Calculated properties

When BuSH adsorbed on a free monolayer of MoS2 (0.72 intact molecules per nm²) is calculated with r²SCAN+rVV10, the smallest interatomic distance between non-bonded adsorbate H and surface S atoms is 2.86 Å.